First-principles data

At the optB88-vdW//rev-vdW-DF2 level, the reaction MoI2* → MoI* + I* on Si-terminated tetragonal MoSi2(112) (remark: this method puts whole depositions too far uphill) shows a reaction energy (each species adsorbed separately) of 0.09 eV.

At the optB88-vdW//rev-vdW-DF2 level, the formation of HCl* and Zn* from ZnCl* and H* on Ru(0001) (remark: this method puts whole depositions too far uphill) shows a reaction energy (each species adsorbed separately) of 1.37 eV.

At the optB88-vdW//rev-vdW-DF2 level, the loss of one O atom from adsorbed CH2CHCHCH2O to the Rh(111) surface, leaving CH2CHCHCH2* and O* (remark: not checked against measurements) shows a reaction energy (each species adsorbed separately) of -0.59 eV.

According to r2SCAN+rVV10, the reaction O-H* + Hf(NMe2)4 → O-Hf(NMe2)3* + HNMe2 (Hf(NMe2)4 = tetrakis(dimethylamido)hafnium) at a full inhibitor layer of (3-aminopropyl)triethoxysilane (bound by APTES + H* → SiC7H18NO2* + C2H6O; 1.4 per nm²) on amorphous SiO2 with 4.1 OH per nm² (1.45 nm² cell) (remark: not checked against measurements; one patch of a glass that a learned potential made; the slab has a lower form) has a reaction energy (from the separated reactants to the adsorbed products) of -0.81 eV and a reaction energy (from the separated reactants to the separated products) of -1.03 eV.

According to optB88-vdW//rev-vdW-DF2, the reaction CH3N* → CH2N* + H* on Mo(111) (remark: not checked against measurements) has a reaction energy (each species adsorbed separately) of -0.22 eV.

According to RPBE//rev-vdW-DF2, splitting of CH3CH(CH3)NC(CH3)(O)NCH(CH3)CH3* into co-products CH3CH(CH3)NC(CH3)O* and CH3CH(CH3)N* on the (111) face of copper (remark: not checked against measurements) has a reaction energy (each species adsorbed separately) of -2.30 eV.

According to r2SCAN+rVV10//rev-vdW-DF2, the loss of one H atom from adsorbed CH3CHCHC to the W(110) surface, leaving CH2CHCHC* and H* (remark: not checked against measurements) has a reaction energy (each species adsorbed separately) of -0.86 eV.

According to r2SCAN+rVV10, the reaction Ru(C6H6)(chd) → Ru(C6H6)* + chd (with further changes of bonds; Ru(C6H6)(chd) = (benzene)(1,3-cyclohexadiene)ruthenium) on amorphous Al2O3 with 7.2 OH per nm² (1.11 nm² cell) (remark: not checked against measurements; one patch of a glass that a learned potential made; other bonds change too; the slab has a lower form) has a reaction energy (from the separated reactants to the adsorbed products) of -0.39 eV, a reaction energy (from the separated reactants to the separated products) of 0.15 eV and a desorption energy of the gaseous product of 0.54 eV.

According to r2SCAN+rVV10, the ligand transfer F* + AlCl(CH3)2 → Cl* + AlF(CH3)2, which hands Cl to a top Hf atom (originally bonded to 5 F and 3 O) on fluorinated monoclinic HfO2(-111), with 18.3 F per nm² (1.31 nm² cell) (remark: not checked against measurements; the ligand ends on another atom; the starting site has a lower form; the surface is metastable, as it has a lower form) has a reaction energy (from the separated reactants to the separated products) of 0.13 eV and a desorption energy of the gaseous product of 1.18 eV.

According to optB88-vdW//rev-vdW-DF2, splitting of chemisorbed CHCHC into adsorbed C2H2 and adsorbed C on C54-TiSi2(111) terminated by Si (remark: not checked against measurements; the surface itself rearranges) has a reaction energy (each species adsorbed separately) of -0.13 eV.

At the RPBE//rev-vdW-DF2 level, scission of surface-bound Al(C2H5)F into surface-bound AlF and C2H5 on the Al/Co termination of CoAl(110) (remark: this method puts whole depositions too far uphill) shows a reaction energy (each species adsorbed separately) of 0.01 eV.

At the rev-vdW-DF2 level, surface decomposition of SiCl2N(CH3)2* to SiClN(CH3)2* + Cl* on the Si termination of Mo3Si(110) (remark: not checked against measurements) shows a reaction energy (each species adsorbed separately) of 0.06 eV.

According to RPBE//rev-vdW-DF2, the reaction Mo(NH)F4* → MoF4* + NH* on Mo/N-terminated β-Mo2N(001) (remark: this method puts whole depositions too far uphill) has a reaction energy (each species adsorbed separately) of 0.13 eV.

According to optB88-vdW//rev-vdW-DF2, scission of surface-bound CHCHCC into surface-bound C2H2 and C2 on the Al/Ir termination of IrAl(110) (remark: not checked against measurements) has a reaction energy (each species adsorbed separately) of -0.17 eV.

According to optB88-vdW//rev-vdW-DF2, AlHF2* → AlHF* + F* on Al/Rh-terminated RhAl(110) (remark: this method puts whole depositions too far uphill; a bond is so stretched that an adsorbate may be little more than its pieces) has a reaction energy (each species adsorbed separately) of 0.83 eV.

At the HSE06-D3(BJ)//r2SCAN+rVV10 level, the reaction BH2* → BH* + H* (decomposition of an adsorbed fragment; the group's H moves to a surface Si atom that is three or more bonds from its site, and its B atom bonds to a surface Si atom that is two bonds from its site) at the two atoms of one dimer (Si-BH2 and Si-H) on otherwise clean Si(001)-2×1 with one Ge atom in the nearest like top site not bonded to the site (2.36 nm² slab cell) (remark: not checked against measurements; a bare dimer is flat rather than buckled in some state; the surface rearranged as it relaxed) shows a reaction energy of -0.45 eV and a reaction energy (to the product, at the best site found) of -0.69 eV.